* Au₃PdMn₂ [Cmmm, No. 65], Vac_Au× center (next to 4 Au, 6 Mn and 2 Pd), 36-atom cell, μi = μi(pure element): PET-OMat-S (machine-learned potential) E_f 1.28 eV
* TiNa₂GeO₅ [P4/nmm, No. 129], Hᵢ× center, 36-atom cell, μi = μi(pure element): PET-OMat-S (machine-learned potential) E_f 0.72 eV